{"formula": "Zr2Al2O7 in the amorphous state", "case": "reaction Zr-O + H2 → Zr-H + H-O of one molecule with one Zr-O bond, mean value for 3 representative bonds", "xc": "rev-vdW-DF2 on r2SCAN+rVV10 geometries", "remark": "barely checked against measurements; a learned potential made the glass; probably about 0.2 eV too low, to judge by coupled cluster on molecules; the search is unsure in glasses with a metal; at some sites the attacked bond doesn't fully break; at some sites a higher saddle may lie on the way", "transition-state energy (relative to the free gas and the empty glass) [eV]": 2.44}
{"formula": "organosilicate glass (SiCOH) with CH2 as a quarter of its bridges (modelled as Si32C16O48H32)", "case": "reaction Si-C + H2S → Si-SH + H-C of one molecule with one Si-C bond, lowest found in a search over such bonds", "xc": "r2SCAN on r2SCAN+rVV10 geometries", "remark": "barely checked against measurements; the glass is a bond-switching model; probably about 0.2 eV too low, to judge by coupled cluster on molecules", "transition-state energy (relative to the free gas and the empty glass) [eV]": 2.06}
{"formula": "CaMgSi2O6 in the amorphous state", "case": "reaction Ca-O + H2 → Ca-H + H-O of one molecule with one Ca-O bond, mean value for 3 representative bonds", "xc": "r2SCAN on r2SCAN+rVV10 geometries", "remark": "barely checked against measurements; a learned potential made the glass; probably about 0.2 eV too low, to judge by coupled cluster on molecules; the search is unsure in glasses with a metal; many such bonds gave no path; at some sites the attacked bond doesn't fully break; at some sites it includes a lasting rearrangement of the glass", "transition-state energy (relative to the free gas and the empty glass) [eV]": 2.56}
{"formula": "Si44O66 model of amorphous SiOₓ with x = 1.5", "case": "reaction Si-O + NH3 → Si-NH2 + H-O of one molecule with one Si-O bond, for one representative 1.61 Å Si–O bond, attacked Si coordinated by 4 O, leaving O by 2 Si, Si–O–Si angle 165°", "xc": "PBE0-D3(BJ) on r2SCAN+rVV10 geometries", "remark": "barely checked against measurements; the glass is a bond-switching model; probably about 0.2 eV too low, to judge by coupled cluster on molecules", "transition-state energy (relative to the free gas and the empty glass) [eV]": 2.00}
{"formula": "As2Se3 in the amorphous state", "case": "reaction As-Se + HCl → As-Cl + H-Se of one molecule with one As-Se bond, at one 2.43 Å bond selected for low transition-state and product energies, attacked As coordinated by 3 Se, leaving Se by 2 As, As–Se–As angle 88°", "xc": "rev-vdW-DF2 on r2SCAN+rVV10 geometries", "remark": "barely checked against measurements; a learned potential made the glass; probably about 0.2 eV too low, to judge by coupled cluster on molecules; the highest of 2 saddles; a higher saddle may lie on the way", "transition-state energy (relative to the free gas and the empty glass) [eV]": 0.24, "activation barrier (from the molecule's lowest state beside the bond) [eV]": 0.36}
{"formula": "GeSe in the amorphous state", "case": "reaction Ge-Se + NH3 → Ge-NH2 + H-Se of one molecule with one Ge-Se bond, attack on Ge bonded to 3 Se, cleaving one 2.51 Å bond to Se that bridges 2 Ge at 101°, site chosen for low product energy", "xc": "r2SCAN+rVV10", "remark": "barely checked against measurements; a learned potential made the glass; probably about 0.2 eV too low, to judge by coupled cluster on molecules; the attacked bond doesn't fully break", "transition-state energy (relative to the free gas and the empty glass) [eV]": 1.41, "activation barrier (from the molecule's lowest state beside the bond) [eV]": 1.26}
{"formula": "amorphous SrTiO3", "case": "reaction Ti-O + NH3 → Ti-NH2 + H-O of one molecule with one Ti-O bond, at one 1.77 Å bond picked for a low transition state, with the attacked Ti bonded to 5 O, and the leaving O to 1 Ti and 3 Sr at angles of 91°, 100° and 147° to the bond", "xc": "r2SCAN on r2SCAN+rVV10 geometries", "remark": "barely checked against measurements; a learned potential made the glass; other bonds change too; probably about 0.2 eV too low, to judge by coupled cluster on molecules; the search is unsure in glasses with a metal; the attacked bond doesn't fully break", "transition-state energy (relative to the free gas and the empty glass) [eV]": 0.79}
{"formula": "amorphous SiOC (9 at.% C, no H, modeled as Si42C10O64)", "case": "reaction Si-C + HBr → Si-Br + H-C of one molecule with one Si-C bond, mean value for 2 representative bonds", "xc": "PBE0-D3(BJ) on r2SCAN+rVV10 geometries", "remark": "barely checked against measurements; the glass is a bond-switching model; probably about 0.2 eV too low, to judge by coupled cluster on molecules; the molecule may have easier ways to react; the search may have missed a lower form; at some sites a higher saddle may lie on the way", "transition-state energy (relative to the free gas and the empty glass) [eV]": 2.78, "activation barrier (from the molecule's lowest state beside the bond) [eV]": 3.26}
{"formula": "α-cristobalite SiO2(101) slab terminated by 4.9 single Si–OH groups per nm² of surface", "case": "etch step (*NH)2(*O)SiF + HF(g) + NH3(g) → (*NH)2SiF2 + *OH + NH3(g) (HF breaking the Si-O back bond, with NH3 as the proton's relay; NH in place of two of the site's O neighbours), in-plane cell area of 1.63 nm²", "xc": "HSE06-D3(BJ)//r2SCAN+rVV10 with a CCSD(T) cluster correction", "remark": "r2SCAN+rVV10 missed its lab check on barriers; a higher saddle may lie on the way; the products lie above the transition state; the saddle covers only a later part of the step", "transition-state energy (relative to the separated reactants) [eV]": -0.18}
{"formula": "GeSe2 in the amorphous state", "case": "reaction Ge-Se + H2S → Ge-SH + H-Se of one molecule with one Ge-Se bond, for one representative 2.36 Å Ge–Se bond, attacked Ge coordinated by 4 Se, leaving Se by 2 Ge, Ge–Se–Ge angle 102°", "xc": "r2SCAN on r2SCAN+rVV10 geometries", "remark": "barely checked against measurements; a learned potential made the glass; probably about 0.2 eV too low, to judge by coupled cluster on molecules", "transition-state energy (relative to the free gas and the empty glass) [eV]": 1.34, "activation barrier (from the molecule's lowest state beside the bond) [eV]": 0.59}
{"formula": "Zn2SiO4 in the amorphous state", "case": "reaction Si-O + H2 → Si-H + H-O of one molecule with one Si-O bond, for cleavage of one typical Si–O bond of length 1.6 Å, Si center bound to 4 O, departing O bound to 1 Si and 2 Zn, angles at O of 96° and 149° to the bond", "xc": "r2SCAN on r2SCAN+rVV10 geometries", "remark": "barely checked against measurements; a learned potential made the glass; other bonds change too; probably about 0.2 eV too low, to judge by coupled cluster on molecules; the search is unsure in glasses with a metal; reducing the cations instead may be far more favourable; the attacked bond doesn't fully break", "transition-state energy (relative to the free gas and the empty glass) [eV]": 1.89, "activation barrier (from the molecule's lowest state beside the bond) [eV]": 1.68}
{"formula": "Ta2O5 in the amorphous state", "case": "reaction Ta-O + CH3OH → Ta-OCH3 + H-O of one molecule with one Ta-O bond, one site chosen for a low-lying TS, d(Ta–O) = 1.9 Å, ∠Ta–O–Ta = 130°, 6 O on the attacked Ta, 2 Ta on the leaving O", "xc": "r2SCAN+rVV10", "remark": "barely checked against measurements; a learned potential made the glass; other bonds change too; probably about 0.2 eV too low, to judge by coupled cluster on molecules; the search is unsure in glasses with a metal; the attacked bond doesn't fully break", "transition-state energy (relative to the free gas and the empty glass) [eV]": 0.03, "activation barrier (from the molecule's lowest state beside the bond) [eV]": 0.38}
{"formula": "β-Si3N4(0001) with 6.0 NH2 and 6.0 NH per nm²", "case": "etch step (*N)2(*NH)Si(NH2) + HF(g) + MeOH(g) → (*N)2(*NH)SiF + CH3OH(g) + NH3(g) (HF replacing NH2, with MeOH as the proton's relay), 1.50 nm² cell", "xc": "rev-vdW-DF2//r2SCAN+rVV10", "remark": "r2SCAN+rVV10 missed its lab check on barriers", "transition-state energy (relative to the separated reactants) [eV]": -0.18, "reverse barrier (from the adsorbed products) [eV]": 1.49}
{"formula": "TeO2 in the amorphous state", "case": "reaction Te-O + H2O → Te-OH + H-O of one molecule with one Te-O bond, for one representative 1.86 Å Te–O bond, attacked Te coordinated by 4 O, leaving O by 2 Te, Te–O–Te angle 156°", "xc": "PBE0-D3(BJ) on r2SCAN+rVV10 geometries", "remark": "barely checked against measurements; a learned potential made the glass; other bonds change too; probably about 0.2 eV too low, to judge by coupled cluster on molecules", "transition-state energy (relative to the free gas and the empty glass) [eV]": 1.31, "activation barrier (from the molecule's lowest state beside the bond) [eV]": 1.72}
{"formula": "TiSi2O6 in the amorphous state", "case": "reaction Ti-O + NH3 → Ti-NH2 + H-O of one molecule with one Ti-O bond, attack at the Ti of one TiO5 unit, 1.93 Å bond taken as typical, leaving O shared by 3 Ti at 92° and 128° to this bond", "xc": "r2SCAN+rVV10", "remark": "barely checked against measurements; a learned potential made the glass; other bonds change too; probably about 0.2 eV too low, to judge by coupled cluster on molecules; the search is unsure in glasses with a metal", "transition-state energy (relative to the free gas and the empty glass) [eV]": 0.94}
{"formula": "clean InAs(001) with the β2(2×4) reconstruction", "case": "reaction PH2C(CH3)3(g) → PHC(CH3)3* + H* (dissociative adsorption) at the two atoms of one dimer (bare As and bare As), for a top dimer in a 2.96 nm² periodic cell", "xc": "r2SCAN+rVV10", "remark": "this method missed its lab check on barriers", "transition-state energy (relative to the separated reactants) [eV]": 0.62, "reverse barrier (from an intermediate) [eV]": 1.32}